Calculated properties

Measurements on SnS (Pnma) find a formation enthalpy of -100 kJ/mol (298 K).
Task: estimate the LDA result for α-stannous sulfide.
Answer: ΔHf -0.56 eV/atom

Q: What does PET-OMat-S (machine-learned potential) give for Sn₄PdAu₃ [P2/m, No. 10]?
A: The ΔHf is -0.28 eV/atom.

Task: estimate the PBE+U result for Ni₂TiNaF₁₀ [Fdd2, No. 43].
Answer: ΔHf -2.79 eV/atom

Q: What does PBE give for Pb2NbSnO6 [P4/mmm] (remark: doubtful: it includes the strain energy of another functional's geometry)?
A: The ΔHf is -1.64 eV/atom.

Q: What does PBE give for CuAl5S8 [F-43m]?
A: The ΔHf is -1.01 eV/atom.

Task: estimate the r2SCAN result for Au₂FeMn [Pmmm, No. 47] (remark: doubtful: it includes the strain energy of another functional's geometry).
Answer: ΔHf -0.05 eV/atom

Task: estimate the PBE+D3(BJ) result for AuAlOSe [R3m].
Answer: ΔHf -1.06 eV/atom

Experiment gives CuAl (C2/m) a formation enthalpy of -9.5 kcal/mol (298 K).
Q: What does PBE give for eta2-CuAl (started as P-1)?
A: The ΔHf is -0.23 eV/atom.

Task: estimate the PBEsol result for TaNbP2 [R-3m].
Answer: ΔHf -0.60 eV/atom

Task: estimate the PW91 result for Te2MoO9 [Cmmm].
Answer: ΔHf -1.21 eV/atom

Task: estimate the r2SCAN result for ordered Ta₀.₄Nb₀.₆P [Amm2, No. 38] (remark: doubtful: it includes the strain energy of another functional's geometry).
Answer: ΔHf -1.06 eV/atom

Q: What does r2SCAN give for Hf₃C₂ [P6₃/mmc, No. 194]?
A: The ΔHf is -0.87 eV/atom.

Task: estimate the MACE-MPA-0 (machine-learned potential) result for Nb₂ZrPb₃O₉ [Pm, No. 6].
Answer: ΔHf -2.24 eV/atom

Task: estimate the PBE result for a 2D sheet of SnHfSe₄.
Answer: ΔHf -0.79 eV/atom

Q: What does PBEsol give for ordered In₀.₅Ga₀.₅As [P3m1, No. 156]?
A: The ΔHf is -0.22 eV/atom.

Q: What does PET-OMAD-S (machine-learned potential) give for AlBP2 [P3m1]?
A: The ΔHf is -0.21 eV/atom.